First-principles data

With r²SCAN, we obtain for InPt7Ge2 [I4/mmm, #139] an electron–phonon coupling constant times mean square phonon energy of 53.8 meV² and a logarithmic moment ω_log of the Eliashberg spectral function at the r2SCAN level of 9.6 meV. With Boltzmann equation in the hybrid HSE06, we obtain for Sc4Te5S [C2/m] (temperature: 300) (remark: without scattering by electrons; metallic, and in good metals electrons carry most of the heat; the lattice part leaves out scattering by electrons, so may be too high) an average lattice thermal conductivity at 300 K from the Boltzmann transport equation (HSE06) of 1.46 W/(m K), a lowest directional lattice thermal conductivity at 300 K from the Boltzmann transport equation with HSE06 of 1.00 W/(m K) and a lattice thermal conductivity anisotropy ratio κ_max/κ_min at 300 K (BTE, HSE06) of 2.06.